Calculated properties

The reaction Al(CH3)3(g) → Al(CH3)2* + CH3* (dissociative adsorption; Al(CH3)2 goes to the N atom and CH3 to the Ga atom) at two bonded surface atoms (bare Ga and bare N) on clean GaN (10$\bar{1}$0) facet (1.32 nm² surface cell) was studied in HSE06-D3(BJ)//r2SCAN+rVV10 (remark: not checked against measurements), where its energy of the product relative to the separated reactants equals -3.05 eV. the dissociation of adsorbed OBO into adsorbed BO and O on Mo(321) was studied in rev-vdW-DF2 (remark: not checked against measurements), where its reaction energy for separately adsorbed reactants and products equals -0.14 eV. Within RPBE//rev-vdW-DF2, CHNH* dissociation to CH* and NH* on the silicon-terminated (021) surface of C49-phase TiSi$_{2}$ (a < c < b setting) (remark: not checked against measurements) is found to have a reaction energy for separately adsorbed reactants and products of -1.04 eV. Within r2SCAN+rVV10//rev-vdW-DF2, breakdown of RhO(CH$_{2}$CHCHCH$_{2}$) already adsorbed on rhodium (111) into RhO* and CH$_{2}$CHCHCH$_{2}$* (remark: this method puts whole depositions too far uphill; the slab's lower magnetic state isn't used) is found to have a reaction energy for separately adsorbed reactants and products of 0.23 eV. Within rev-vdW-DF2//r2SCAN+rVV10, the reaction Ru(chd)(CO)3 → Ru(chd)(CO)3* (between the inhibitors; Ru(chd)(CO)3 = tricarbonyl(1,3-cyclohexadiene)ruthenium) at a full inhibitor layer of butanal (bound by butanal → C4H7O* + ½ H2; 3.8 per nm²), less one molecule per cell, on clean Ru(0001) surface (1.57 nm² supercell) (remark: not checked against measurements; the inhibitors move aside, over an unknown barrier) is found to have a reaction energy from the separated reactants to the adsorbed products of -2.67 eV. the reaction CHCHCHC* + O* → CCHCHC* + OH* on Ni(111) was studied in RPBE//rev-vdW-DF2 (remark: not checked against measurements), where its reaction energy for separately adsorbed reactants and products equals 0.15 eV. Within rev-vdW-DF2, the reaction Al(C2H5)2(Cp)* → Al(C2H5)(Cp)* + C2H5* on Al/Ir-terminated IrAl(110) (remark: this method puts whole depositions too far uphill) is found to have a reaction energy for separately adsorbed reactants and products of -0.32 eV. The reaction H* + H* → H2(g) (recombinative desorption) at neighbouring atoms of two dimers in one row (Ge-H and Ge-H) on (001)-(2×1) surface of Ge, clean away from the reaction site (2.56 nm² surface cell) was studied in rev-vdW-DF2//r2SCAN+rVV10 (remark: not checked against measurements), where its net reaction energy to the desorbed, separated products equals 0.63 eV, its reaction energy with products still adsorbed equals 0.57 eV and its desorption energy of the gas-phase product equals 0.06 eV. The etch step (*F)3(*O)2(*OH)ZrF → the surface without it + ZrF4(g) (ZrF4 leaving; once the site has reacted with 4 HF) on ZrO$_{2}$($\bar{1}$11) (monoclinic phase, bare surface) (1.33 nm² surface cell) was studied in ωB97M-V//r2SCAN+rVV10 (remark: not checked against measurements), where its energy change of reaction through to fully separated products equals 4.32 eV. The reaction H(g) + CH3* → CH2* + H2(g) (abstraction by a radical) at a surface Si atom on otherwise H-saturated 4H-SiC(0001) (H on an adjacent Si, 0.98 nm² surface cell) was studied in RPBE//r2SCAN+rVV10 (remark: not checked against measurements), where its overall reaction energy, from separated reactants to separated products equals -0.24 eV. Within optB88-vdW//rev-vdW-DF2, the elementary step SiCl$_{3}$N(CH$_{3}$)$_{2}$* → N(CH$_{3}$)$_{2}$* + SiCl$_{3}$* on Si-terminated PtSi(011) (b < a < c setting) (remark: not checked against measurements) is found to have a reaction energy for separately adsorbed reactants and products of -1.03 eV. The reaction MoCl5 → MoCl4* + Cl* at a full inhibitor layer of acetylacetone (enol) (bound by Hacac + OH* → C5H7O2* + H2O; 2.0 per nm²), less one molecule per cell, on amorphous TiO$_{2}$ with 4.1×10¹⁴ OH/cm² (1.46 nm² supercell) was studied in optB88-vdW//r2SCAN+rVV10 (remark: not checked against measurements; one patch of a glass that a learned potential made), where its reaction energy from the separated reactants to the adsorbed products equals -1.50 eV. The reaction O-H* + WCl5 → O-WCl4* + HCl at a full inhibitor layer of acetic acid (bound by AcOH + OH* → C2H3O2* + H2O; 5.4 per nm²) on amorphous Al2O3 with 7.2 OH per nm² (1.11 nm² cell) was studied in rev-vdW-DF2//r2SCAN+rVV10 (remark: not checked against measurements; a surface atom is drawn up, over an unknown barrier; one patch of a glass that a learned potential made; other bonds change too; the reference layer relaxed to a lower form; the slab has a lower form), where its energy of the separated products relative to the separated reactants equals 1.00 eV. The reaction Si-N + NH3 → Si-NH2 + H-N of one molecule with one Si-N bond in amorphous-phase Hf$_{2}$Si$_{2}$O$_{5}$N$_{2}$ (at one Si–N bond (1.78 Å) chosen for its low-lying transition state, where the attacked Si has 2 O and 2 N neighbors and the leaving N has 1 Si and 3 Hf, at 98°, 112° and 136° to the bond) was studied in rev-vdW-DF2 on r2SCAN+rVV10 geometries (remark: the same calculation in r2SCAN+rVV10 missed its lab check on reaction energies; a learned potential made the glass; other bonds change too; the search is unsure in glasses with a metal), where its energy of the product minus that of the free molecule plus the empty glass equals -0.11 eV. Within RPBE//rev-vdW-DF2, Al(CH$_{3}$)F$_{2}$* decomposition to AlF$_{2}$* + CH$_{3}$* on an Al-terminated γ-TiAl(110) slab (remark: this method puts whole depositions too far uphill) is found to have a reaction energy for separately adsorbed reactants and products of 0.50 eV. the reaction H2O* + O* → 2 OH* on Si-terminated tetragonal WSi2(112) was studied in RPBE//rev-vdW-DF2 (remark: not checked against measurements; the surface itself rearranges), where its reaction energy for separately adsorbed reactants and products equals -1.60 eV. The reaction Te (adatom) + Si (top layer) → Te (top layer) + Si (adatom) (an adatom's exchange into the top layer) on clean Si(001)-(2×1) under +3.0% biaxial strain (2.51 nm² surface cell) was studied in HSE06-D3(BJ)//r2SCAN+rVV10 (remark: not checked against measurements; a bare dimer is flat rather than buckled in some state; on this stretched face a flat dimer may be lower), where its energy change of the reaction equals 0.58 eV and its reaction energy to the product, at the best site found equals 0.41 eV. Within HSE06-D3(BJ)//r2SCAN+rVV10, the reaction O-[C3H9Si]* + Hf(NMe2)4 → O-Hf(NMe2)3* + [C3H9Si]NMe2 (Hf(NMe2)4 = tetrakis(dimethylamido)hafnium) at a full inhibitor layer of chlorotrimethylsilane (bound by SiMe3Cl + H* → SiC3H9* + HCl; 2.5 per nm²) on amorphous HfO$_{2}$ with 6.7×10¹⁴ OH/cm² (1.19 nm² supercell) (remark: not checked against measurements; one patch of a glass that a learned potential made; other bonds change too) is found to have a reaction energy from the separated reactants to the adsorbed products of -0.29 eV and an energy of the separated products relative to the separated reactants of -0.20 eV. The reaction HfCp(OMe)3 → Hf(C5H5)(OMe)2* + OMe* (with one of the surface's OH pulled off it and onto the Hf, so that the unit has no bond to the surface; HfCp(OMe)3 = (cyclopentadienyl)trimethoxohafnium) on Cu2O(100) with 5.6 bridging OH per nm² (a model of copper's native oxide) (1.43 nm² cell) was studied in r2SCAN+rVV10 (remark: not checked against measurements; a product has no bond to the surface, and might desorb), where its reaction energy from the separated reactants to the adsorbed products equals -1.28 eV. Within RPBE//rev-vdW-DF2, dissociation of adsorbed Al(CH$_{3}$)F into Al(CH$_{3}$)* and F* on Al-terminated Al$_{3}$Ti(110) (remark: this method puts whole depositions too far uphill) is found to have a reaction energy for separately adsorbed reactants and products of 0.41 eV. the reaction PF2O* → PF2* + O* on Co(0001) was studied in rev-vdW-DF2 (remark: not checked against measurements), where its reaction energy for separately adsorbed reactants and products equals 0.12 eV. the reaction Hf(NH)Br2* → HfNBr2* + H* on Hf/N-terminated HfN(100) was studied in r2SCAN+rVV10//rev-vdW-DF2 (remark: this method puts whole depositions too far uphill; the program warned about an electronic state), where its reaction energy for separately adsorbed reactants and products equals -0.16 eV. the reaction Mo(CH3NCH2)(N(CH3)2)* → Mo(N(CH3)2)* + CH3NCH2* on Si-terminated Mo3Si(110) was studied in r2SCAN+rVV10//rev-vdW-DF2 (remark: this method puts whole depositions too far uphill), where its reaction energy for separately adsorbed reactants and products equals 0.63 eV. Within r2SCAN+rVV10//rev-vdW-DF2, Ta(NH$_{2}$)Br$_{3}$* + HBr* formation from Ta(HBr)(NH$_{2}$)Br$_{3}$* on the (10$\bar{1}$1) plane of ε-TaN with a terminating N layer (remark: this method puts whole depositions too far uphill) is found to have a reaction energy for separately adsorbed reactants and products of -1.06 eV.